Calculated properties

Calculations on monoclinic ZnSiO3 (zinc metasilicate) (P2_1, monoclinic) with r2SCAN meta-GGA yield a magnetization M of 0.0 μB per atom.